OH-terminated amorphous SiO₂ (4.1 OH nm⁻²), reaction [C4H10O3P]* + Ru(dmbd)(CO)3 → [C4H10O3P]Ru(dmbd)(CO)2* + CO (Ru(dmbd)(CO)3 = tricarbonyl(2,3-dimethylbutadiene)ruthenium) at a full inhibitor layer of butylphosphonic acid (bound by BuPO3H2 + OH* → PC4H10O3* + H2O; 3.4 per nm²), less one molecule per cell,, 1.45 nm² supercell by r²SCAN+rVV10 (remark: not checked against measurements; one patch of a glass that a learned potential made; the reference layer relaxed to a lower form; the slab has a lower form) -> ΔE_r for forming the adsorbed products from the non-interacting reactants 0.75 eV, overall energy change of reaction from isolated reactants to isolated products 0.93 eV